[r2SCAN+rVV10] Bi4 cluster on Mo(110), lowest-energy non-flat-lying structure: smallest Bi-Bi separation within the cluster = 2.76 Å, d_min to surface Mo = 2.74 Å, sum of the Bader charges of the cluster atoms = -0.43 e, total Hirshfeld spin moment of the cluster = 0.1 μ_B, cluster–support adhesion energy, E_adh (gas-phase cluster fixed in the adsorbed geometry as reference, positive for binding) = 5.84 eV
[r2SCAN+rVV10] a 3-atom Bi cluster on monolayer MoS2, lowest heaped or upright form: smallest Bi-Bi separation within the cluster = 2.82 Å, d_min to surface S = 2.75 Å, sum of the Bader charges of the cluster atoms = 0.42 e, total Hirshfeld spin moment of the cluster = 0.5 μ_B, cluster–support adhesion energy, E_adh (gas-phase cluster fixed in the adsorbed geometry as reference, positive for binding) = 0.56 eV
[r2SCAN+rVV10] Bi6 cluster on Ru(0001), energetically best arrangement flat on the substrate: smallest Bi-Bi separation within the cluster = 3.19 Å, d_min to surface Ru = 2.62 Å, sum of the Bader charges of the cluster atoms = 1.01 e, total Hirshfeld spin moment of the cluster = 0.0 μ_B, cluster–support adhesion energy, E_adh (gas-phase cluster fixed in the adsorbed geometry as reference, positive for binding) = 19.09 eV
[r2SCAN+rVV10] Bi6/H-Si(111), with one H on every top Si atom, lowest-energy non-flat-lying structure: smallest Bi-Bi separation within the cluster = 3.00 Å, d_min to surface H = 2.79 Å, sum of the Bader charges of the cluster atoms = 0.11 e, total Hirshfeld spin moment of the cluster = 0.0 μ_B, cluster–support adhesion energy, E_adh (gas-phase cluster fixed in the adsorbed geometry as reference, positive for binding) = 0.69 eV